Computed values

[harmonic transition-state theory on optB88-vdW//rev-vdW-DF2] the reaction Cu(iPr-amd)* → Cu* + iPr-amd* on Al-terminated θ-CuAl2(001) precovered with 16.4 H per nm², 1.83 nm² cell, iPr-amd: N,N'-diisopropylacetamidinate (remark: the same calculation in rev-vdW-DF2 missed its lab check on clean surfaces' barriers; the surface itself rearranges; the layer rearranges into a higher form than its reference, and a lower one may exist; may include a further rebuilding of the surface; the barrier may be far too high, as the top wasn't joined to the reactant; any barrier to entering the layer is left out; no saddle, as the path falls straight to the products; may be too fast, as any rise to the separated fragments isn't counted): log10 of the reaction probability per collision from the gas (300 °C, if the layer doesn't block it) = 0.0
[harmonic transition-state theory on r²SCAN+rVV10//rev-vdW-DF2] CH3OH* → CH3O* + H* on Ru(0001) precovered with 1.3 dmpd nm⁻², 1.59 nm² cell, dmpd: 2,4-dimethylpentadienyl (remark: the same calculation in rev-vdW-DF2 missed its lab check on clean surfaces' barriers; any barrier to entering the layer is left out): log10 of the reaction probability per collision from the gas (300 °C, if the layer doesn't block it) = -1.0
[harmonic transition-state theory on r²SCAN+rVV10//rev-vdW-DF2] the reaction (CH3)3CNH2* → (CH3)3CNH* + H* on Mo(110) precovered with 1.7 C6H6 per nm², 1.75 nm² cell (remark: the same calculation in rev-vdW-DF2 missed its lab check on clean surfaces' barriers; any barrier to entering the layer is left out; may be too fast, as any rise to the separated fragments isn't counted): log10 of the reaction probability per collision from the gas (300 °C, if the layer doesn't block it) = 0.0
[harmonic transition-state theory on RPBE//rev-vdW-DF2] BH3* → BH2* + H* on Ir(111) precovered with 7.8 Cl/nm², surface cell area 1.03 nm² (remark: the search may have missed a lower arrangement of the layer; any barrier to entering the layer is left out; the saddle is mainly another motion than the bond's breaking; further bonds break past the saddle): log10 of the reaction probability per collision from the gas (300 °C, if the layer doesn't block it) = 0.0
[harmonic transition-state theory on r²SCAN+rVV10//rev-vdW-DF2] bond-breaking step CH3CH(CH3)OH* → CH3C(CH3)OH* + hydrogen adatom on rhodium (111) with a preadsorbed PF3 density of 3.0 nm⁻², surface cell area 1.01 nm² (remark: the same calculation in rev-vdW-DF2 missed its lab check on clean surfaces' barriers; any barrier to entering the layer is left out; the slab's lower magnetic state isn't used; may be too fast, as any rise to the separated fragments isn't counted): log10 of the reaction probability per collision from the gas (300 °C, if the layer doesn't block it) = -0.1
[harmonic transition-state theory on RPBE//rev-vdW-DF2] the reaction HI* → H* + I* on Si-terminated MnP-type RhSi(011) (axes b < a < c) precovered with 8.8 I per nm², 1.58 nm² cell (remark: the barrier may be too high, as the path starts above the reactants' lowest state; the barrier may be too low, as DFT didn't follow the whole path): log10 of the reaction probability per collision from the gas (300 °C, if the layer doesn't block it) = -16.5